We ran transition-state theory on r2SCAN+rVV10 on tricarbonyl(trimethylenemethane)ruthenium adsorbed on a full inhibitor layer of butylphosphonic acid (bound by BuPO3H2 + OH* → PC4H10O3* + H2O; 0.7 per nm²) on methylated amorphous SiO2 (a model of SiOCH), with 2.8 Si-CH3 and 1.4 OH per nm² (1.45 nm² cell) (remark: not checked against measurements; one patch of a glass that a learned potential made; the slab may have a lower form; with estimated vibrations) and found that its Arrhenius activation energy of molecular desorption at 250 °C is 0.49 eV, its log10 of the pre-exponential for desorption of the adsorbed molecule without reaction, in s⁻¹, at 250 °C is 17.6, its log10 of the first-order rate constant for molecular desorption in s⁻¹ at 150 °C is 11.7 and its log10 of the first-order rate constant for molecular desorption in s⁻¹ at 250 °C is 12.8.